Calculated properties

| compound | space group | system | method | remark | result |
|---|---|---|---|---|---|
| hexagonal La2O3 | P-3m1 | vacancy of O next to interstitial H, charge +1, at a 6-fold site of O, D3d symmetry | r²SCAN | the H fills the vacancy | mean distance from H to 6 La neighbours (for the defect's H, 70-site cell, one k-point) 2.811 Å; net spin moment 0 μB |
| amorphous ternary oxide containing indium and gallium in a mole ratio of 1 to 2 | - | O atom (bonded to 2 In and 2 Ga; 3.09 Å from the defect) at interstitial H (charge -1; as H on metal; nearest metals Ga at 1.7 Å, Ga at 1.9 Å, In at 3.3 Å, Ga at 3.4 Å and Ga at 3.4 Å) | r²SCAN | not checked against measurements; a learned potential made the glass; usually not the lowest form at this charge; without the cell's charged background, about 0.2 eV higher per unit of positive charge; with the core hole its sign may differ | initial-state O 1s binding-energy shift (relative to its element's mean in the defect-free film) -0.56 eV; initial-state O 1s binding-energy shift (relative to the same atom without the defect) -0.20 eV |
| clean GaN(10-10) slab | - | surface Ga atom (bonded to 3 N, and to C of the adsorbate; 0.1 Å below the adsorbate-free surface's top heavy atom) beside intact adsorbed hexafluoroacetylacetone (enol), at a coverage of 1.01/nm² | PBEsol ΔSCF on r²SCAN+rVV10 geometries | its lab check passed, but had no case like this; at best metastable, as a reacted form is lower | core-level Ga 2p3/2 binding-energy shift (relative to the substrate's own line) 0.64 eV |
| orthorhombic Sb2S3 | - | Ta substitutional on Sb, 4c Wyckoff site, 5 S neighbors, mean distance 2.70 Å | HSE06 | a lower state may be missing | zero phonon line (hole capture at charge +1) 1.33 eV; relaxation energy (hole capture at charge +1) 0.35 eV; mean phonon energy (hole capture at charge +1) 25 meV; lower bound on the Huang Rhys factor (hole capture at charge +1) 13.9; classical barrier to nonradiative capture (hole capture at charge +1) 0.68 eV; emission peak if radiative (hole capture at charge +1) 0.98 eV |
| amorphous ternary oxide containing indium and zinc in a mole ratio of 2 to 1 | - | Zn atom (bonded to 4 O; 2.60 Å from the defect) at interstitial H (charge -1; as a hydroxyl; nearest metals Zn at 2.4 Å, Zn at 2.6 Å, In at 2.7 Å, In at 2.8 Å and In at 2.8 Å) | LAK on r²SCAN geometries | such values missed their lab check; a learned potential made the glass; it may ionize in a larger cell; metals trap two of the electrons, and in HSE06 such forms are almost never as stable as charge +1 | quadrupole coupling C_Q of ⁶⁷Zn -22.3 MHz |
| atomic nitrogen adsorbed on the Al–Ru-terminated (110) surface of RuAl | - | N coverage 1.3 atoms/nm², lowest-energy site | rev-vdW-DF2 | - | height of N above the clean surface's top atoms 1.07 Å; distance from N to the nearest Ru 1.86 Å; distance from N to the nearest Al 2.02 Å; Bader charge of N -1.08 e |
| amorphous In-Ga-Zn oxide (In:Ga:Zn = 5:1:3) | - | random atom, defect-free | HSE06 ΔSCF on r²SCAN geometries | not checked against measurements; a learned potential made the glass | core-level In 3d binding-energy shift (relative to its element's mean in the defect-free film, highest of 12 sites) 0.43 eV; scatter (1σ) of the core-level In 3d binding-energy shift (over 12 sites) 0.22 eV; core-level In 3d binding-energy shift (relative to its element's mean in the defect-free film, mean over the 7 sites where it's bonded to 5 O) -0.02 eV; core-level In 3d binding-energy shift (relative to its element's mean in the defect-free film, mean over the 5 sites where it's bonded to 6 O) -0.10 eV; core-level O 1s binding-energy shift (relative to its element's mean in the defect-free film, mean over 48 sites) -0.04 eV; core-level O 1s binding-energy shift (relative to its element's mean in the defect-free film, lowest of 48 sites) -0.92 eV |
| alpha-Al2O3 | R-3c | Cl on O's site next to Mg on Al's site, charge +1, spin 1/2, about C1 symmetry, nucleus: O with 4 Al at 1.89 to 2.08 Å, 2.37 Å from the atom with the most spin | HSE06 | this charge is never the stable one | net p spin on the atom (in its PAW sphere) 0.217 electrons |
| gallium- and lutetium-codoped wurtzite AlN, with 8.33% and 8.33% of cation sites occupied, respectively | - | zero external stress, single Al40Ga4Lu4N48 SQS cell, lowest-lying free (unconstrained) switching path found, 48-f.u. cell | HSE06 on r²SCAN+rVV10 geometries | - | calculated band gap (at the transition state) 4.46 eV |
| zinc-blende ZnS(110), with one H2S for each top Zn, a third of them split into SH and H | - | reacted HBr (split into Br (on Zn) and H (on S)), coverage 0.82 per nm² | r²SCAN on r²SCAN+rVV10 geometries | the surface is metastable, as it has a lower form; other products may be lower | shift of the vacuum level by the adsorbate (relative to the adsorbate-free surface) 0.25 eV |
| polar orthorhombic (Pca21) ZrO2 with Y on 3.12% of the cation sites and H on 1.56% of the anion sites | - | stress-free, one quasi-random Zr31YO63H cell, uniform polarization reversal with the polar and spacer layers swapping roles | PBEsol | not checked against measurements | switching barrier 44.0 meV per formula unit; energy of the reversed state relative to the start, with the dopants left in place 10.4 meV per formula unit; spontaneous polarization (half the charge switched along c) 52.8 μC/cm² |
| amorphous Ga2O3 | - | O atom (bonded to 3 Ga; 2.82 Å from the defect) at an O vacancy holding one H (charge +1; as H on metal; the missing O was bonded to 3 Ga; nearest metals Ga at 1.8 Å, Ga at 2.1 Å, Ga at 2.4 Å, Ga at 3.2 Å and Ga at 3.5 Å) | r²SCAN | such values missed their lab check; a learned potential made the glass | quadrupole coupling C_Q of ¹⁷O 6.58 MHz; field-gradient asymmetry η 0.28 |
| HF* decomposition into F* and H* on the Si-terminated (112) surface of the tetragonal polymorph of MoSi2 precovered with 9.7 F atoms per nm² | - | simulation cell of 1.24 nm² in the surface plane | harmonic transition-state theory on r²SCAN+rVV10//rev-vdW-DF2 | the same calculation in rev-vdW-DF2 missed its lab check on clean surfaces' barriers; the surface itself rearranges; may include a further rebuilding of the surface | log10 of the forward rate constant in s⁻¹ (200 °C) 6.3; log10 of the forward rate constant in s⁻¹ (300 °C) 7.3; log10 of the forward rate constant in s⁻¹ (400 °C) 8.0; log10 of the backward rate constant in s⁻¹ (300 °C, per site at unit coverages) 1.4; log10 of the reaction probability per collision from the gas (300 °C, if the layer doesn't block it) -4.3 |
| amorphous In-Ga-Zn-O (In:Ga:Zn = 2:1:3) | - | H atom (neighbours Ga at 1.65 Å (which has 4 O), In at 2.16 Å (5 O); nearest O at 2.73 and 2.73 Å) at an O vacancy holding one H (charge +1; as H on metal; the missing O was bonded to 2 In, 1 Ga and 1 Zn; nearest metals Ga at 1.7 Å, In at 2.2 Å, In at 2.5 Å, Zn at 2.5 Å and Ga at 3.2 Å) | LAK on r²SCAN geometries | such values missed their lab check, which had only other elements; a learned potential made the glass | quadrupole coupling C_Q of ²H 0.062 MHz; field-gradient asymmetry η 0.28 |
| Hf(CH3OH)(MeCp)2(NH) adsorbed on Hf/N-terminated HfN(100) | - | - | RPBE//rev-vdW-DF2 | the same calculation in rev-vdW-DF2 missed its lab check; a pose with a barely broken bond is lower; some starts fell apart, so it may be short-lived | formation energy (against Hf(s), CH4(g), H2O(g), NH3(g) and H2(g)) 14.46 eV |
| a 4-atom Bi cluster on 4H-SiC(0001), with one H on each top Si atom | - | unreacted with the surface | r²SCAN+rVV10 | this method missed its lab check | energy of the heaped or upright form less the flat-lying form -1.51 eV |